Calculated properties

formula; space group; system; functional; remark; result
gas-phase ion-pair formation e⁻ + tBuCOOH → (CH3)3CCO⁺ + OH⁻ + e⁻; -; parent molecule: pivalic acid; B2GP-PLYP-D3(BJ)//ωB97X-D3(BJ); not checked against measurements; thermochemical reaction threshold ΔE(0 K) 9.18 eV
cubic YSn3; -; geometry optimized at the r²SCAN level; r2SCAN + Boltzmann transport with a constant mean free path; not checked against measurements; "transverse ordinary magnetoresistance Δρ/ρ0 (three-axis mean, B × mean free path = 100 T·nm) 2.5 %; transverse ordinary magnetoresistance Δρ/ρ0 (three-axis mean, B × mean free path = 1000 T·nm) 54 %; orbital Δρ/ρ (B ∥ I, three-axis average, Bℓ = 100 T nm) 1.8 %; orbital Δρ/ρ (B ∥ I, three-axis average, Bℓ = 1000 T nm) 25 %"
gas-phase dissociation SiCpH3 → SiCpH2 + H; -; -; PBE0-D3(BJ)//ωB97X-D3(BJ); not checked against measurements; BDE at 0 K 3.67 eV
atomic O adlayer on Al-terminated Al3Ta(110); -; slab area 1.4 × 10⁻¹⁴ cm² per cell; rev-vdW-DF2; "not checked against measurements; lies above a mixture of thinner and denser layers in rev-vdW-DF2"; "integral formation energy per adsorbate at 4.3 nm⁻², referred to gaseous O2 -4.09 eV; integral formation energy per adsorbate at 8.6 nm⁻², referred to gaseous O2 -4.00 eV; integral formation energy per adsorbate at 10.8 nm⁻², referred to gaseous O2 -4.02 eV"
the Σ21 (4-21)[11-2] symmetric tilt grain boundary in rock-salt TaC; -; -; RPBE; not checked against measurements; work of separation into two free surfaces 2.74 J/m²
amorphous InGaZnO4 of low density (5.53 g/cm³); -; "O atom (neighbours Ga at 1.89 Å (which has 4 O), Zn at 2.07 Å (5 O), In at 2.18 Å (5 O), In at 2.34 Å (6 O); H at 2.25 Å; 2.25 Å from the defect) at interstitial H (charge 0; as H on metal; nearest metals Zn at 1.8 Å, In at 2.4 Å, Zn at 2.5 Å, In at 2.9 Å and Ga at 3.2 Å)"; HSE06 on r2SCAN geometries; "a learned potential made the glass; this form is never the stable one in HSE06"; "isotropic component of the ¹⁷O hyperfine tensor -48.0 MHz; smallest-magnitude ¹⁷O A-tensor principal component -35.6 MHz; ¹⁷O hyperfine principal value (intermediate in magnitude) -35.8 MHz; oxygen-17 principal hyperfine parameter A of largest magnitude -72.5 MHz"
amorphous HfO2 with 6.7 F per nm²; -; reaction Hf* + 4 F* + 4 Hacac(g) → Hf vacancy + Hf(acac)4(g) + 4 HF(g) at a top Hf atom (originally bonded to 5 F and 1 O), 1.19 nm² cell; RPBE//r2SCAN+rVV10; "r2SCAN+rVV10 missed its lab check on which materials etch; one patch of a glass that a learned potential made; the surface is metastable, as it has a lower form"; overall energy of reaction per atom etched 3.41 eV
methylated a-SiO2 (SiOCH model) with 2.8 Si-CH3 and 1.4 OH per nm²; -; "reaction O-[C3H9Si]* + Ta(NtBu)(NMe2)3 → O-Ta(NtBu)(NMe2)2* + [C3H9Si]NMe2 (Ta(NtBu)(NMe2)3 = (tert-butylimido)tris(dimethylamido)tantalum) at a full inhibitor layer of (dimethylamino)trimethylsilane (bound by SiMe3(NMe2) + H* → SiC3H9* + C2H7N; 0.7 per nm²), lateral cell area 1.45 nm², under 10 Pa of gas"; transition-state theory on r2SCAN+rVV10; "not checked against measurements; from a constrained structure, not a true saddle; one patch of a glass that a learned potential made; the slab may have a lower form; with estimated vibrations"; "log10(ν / s⁻¹) of the reaction out of the adsorbed state at 250 °C 12.6; log k (base 10, k in s⁻¹) for the surface reaction from the adsorbed state at 250 °C -3.9"
amorphous indium zinc oxide (1:1 In:Zn) with one O replaced by N; -; in place of an O atom that had three In neighbors at 2.08, 2.12 and 2.15 Å, Fermi level at the bottom of the conduction band, with 1/2 N2 and 1/2 O2 as references; DD-PBE0; "a learned potential made the glass; not checked against measurements, and a related check on crystals missed; one site in one model; may include the glass's own relaxation; includes a lasting rearrangement of the glass"; defect formation energy, q = +1 6.19 eV
isolated slab with 6 metal-atom layers built from bulk P21/c ZrO2 in the (100) orientation; -; εxx = εyy = +3%, clean slab; HSE06 on r2SCAN+rVV10 geometries; "this method missed its lab check; the k-mesh can miss a band edge"; mean bulk-based ionization potential (IP) of the top and bottom surfaces 8.51 eV
amorphous In-Ga-Zn-O (In:Ga:Zn = 1:3:2); -; "Ga atom (bonded to 4 O; to 5 O without the defect; 3.94 Å from the defect) at interstitial H (charge -1; as a hydroxyl; nearest metals Ga at 2.3 Å, Zn at 2.5 Å, Ga at 2.8 Å, Zn at 2.8 Å and Ga at 2.9 Å)"; LAK on r2SCAN geometries; "such values missed their lab check; a learned potential made the glass; metals trap two of the electrons, and in HSE06 such forms are almost never as stable as charge +1"; ⁷¹Ga quadrupole coupling constant (C_Q) -27.1 MHz
cyclo[C(CCH3)CCHCHCH]* + * → cyclo[C(CCH2)CCHCHCH]* + H* on NiSi(111) (Ni/Si-terminated); -; -; rev-vdW-DF2; this method missed its lab check; activation energy (Ea) relative to the adsorbed reactant state 0.94 eV
the gas-phase dissociation IrH2F2⁻ → IrHF2⁻ + H; -; -; ωB97M-V//ωB97X-D3(BJ); not checked against measurements; ΔE_diss(0 K) 2.46 eV
HfZrO4; Pc; complex formed by a Zr vacancy defect and F incorporated on the O sublattice, polar orthorhombic phase, Hf and Zr in alternate (001) planes, charge -1, on the O site with 2 Hf at 2.04 to 2.13 Å and 1 Zr at 2.17 Å, atom: F with 2 Hf at 2.06 to 2.13 Å and 3 O at 2.61 to 2.66 Å, part of the defect; PBEsol ΔSCF on r2SCAN geometries; such values missed their lab check, which had only other elements; F 1s core-level binding energy shift relative to substitutional F on the O site in charge state +1 -0.99 eV
process WH2Cl2(g) + e⁻ → WHCl2(g) + H⁺(g) + 2e⁻; -; -; B2GP-PLYP-D3(BJ)//ωB97X-D3(BJ); not checked against measurements; thermochemical reaction threshold ΔE(0 K) 16.46 eV
OSG (SiCOH) with a Si-CH2-Si to Si-O-Si ratio of 1:3 (Si32C16O48H32 cell); -; reaction Si-O + HF → Si-F + H-O of one molecule with one Si-O bond, one representative site, d(Si–O) = 1.63 Å, ∠Si–O–Si = 128°, attacked Si bound to 4 O, leaving O to 2 Si; rev-vdW-DF2 on r2SCAN+rVV10 geometries; "barely checked against measurements; the glass is a bond-switching model; probably about 0.2 eV too low, to judge by coupled cluster on molecules"; "barrier height ΔE‡ relative to the infinitely separated molecule and glass 1.10 eV; barrier height from the molecule's lowest-energy configuration adjacent to the bond 1.45 eV"
process IrH(CO)4(gas) + 9/2 O3(gas) → Ir(solid) + 4 CO2(gas) + 9/2 O2(gas) + 1/2 H2O(gas); -; -; r2SCAN+rVV10//rev-vdW-DF2; this method missed its lab check, putting depositions too far uphill; "ΔEel for the reaction -19.49 eV; thermodynamic driving force as ΔG of reaction at 200 °C, each gas at 1 bar -21.27 eV; thermodynamic driving force as ΔG of reaction at 300 °C, each gas at 1 bar -21.68 eV; thermodynamic driving force as ΔG of reaction at 400 °C, each gas at 1 bar -22.08 eV"
excess Zn atom in non-crystalline LaAlO3; -; total charge +2, sample mean over the set of cells; DFT-r2SCAN; "not checked against measurements; a learned potential made the glass; a lower path may be missing"; migration barrier over 10 Å from the lowest-energy site 2.53 eV
hydroxyl-terminated α-Al2O3(0001) at a bridging OH coverage of 15.3 nm⁻²; -; "surface O atom (bonded to H and 2 Al, and to Al of the adsorbate; level with the adsorbate-free surface's top heavy atom; one of 2 alike) beside the adsorbed product of the step O-AlCl2* + H2O → O-AlCl(OH)* + HCl (earlier: AlCl3 monomer binds at O-H and loses Cl as HCl), adsorbate coverage of 0.73 per nm²"; PBEsol ΔSCF on r2SCAN+rVV10 geometries; "its lab check passed, but had no case like this; the product may have lower forms"; "EB(O 1s) (adsorbate-free surface E_vac = 0, calibrated to one experimental line) 536.56 eV; oxygen 1s core-electron binding energy shift (ΔCEBE) from the same level in the substrate 2.22 eV"
V_O defect in amorphous Ga2O3; -; 180-atom cell, configuration 2; HSE06 (relaxed in HSE06); "a learned potential made the glass; not checked against measurements; the RPA puts such levels lower in energy"; energy separation EC − ET for the +2/0 transition between the lowest-energy sites of the two charge states 0.31 eV
LiMgPdSn; F-43m; geometry optimized at the r²SCAN level; r2SCAN + Boltzmann transport with a constant relaxation time; this method missed its lab check on Hall coefficients for a constant mean free path; low-field ordinary Hall constant at 295 K (positive if hole-like) 2.05 ×10⁻¹⁰ m³/C
interface between hcp Ru(0001) and fcc Rh(111); -; the lowest in energy of 3 small samples, listed from the bottom up, strained by up to 0.3%, close-packed rows parallel, with about 25% of the atoms exchanged at random between the two interfacial planes; LAK + Landauer transport; "the same calculation in r2SCAN missed its lab check on sharp joins of pure metals; the mixing is imposed, and needn't be stable"; "specific resistance 0.317 fΩ m²; R̄ (incident from bottom Ru) 29.6 %; R̄ (incident from top Rh) 46.2 %; ballistic Landauer conductance per unit area 1.197 ×10¹⁵ S/m²"
B2 RhAl; Pm-3m; (001) single crystal, in-plane transport perpendicular to [100], fully diffuse surface scattering (p = 0); r2SCAN + a Boltzmann size-effect model; "not checked against measurements; its bulk resistivity comes from a calculation that missed its lab check"; "thin-film resistivity at 295 K and 5 nm thickness 32.9 μΩ cm; thin-film resistivity at 295 K and 10 nm thickness 19.4 μΩ cm; thin-film resistivity at 295 K and 20 nm thickness 12.0 μΩ cm"
gas-phase dissociation Ir(acac)(cod) → Ir(cod) + acac; -; acac: acetylacetonato, cod: 1,5-cyclooctadiene; r2SCAN-D4//ωB97X-D3(BJ); not checked against measurements; BDE at 0 K 5.15 eV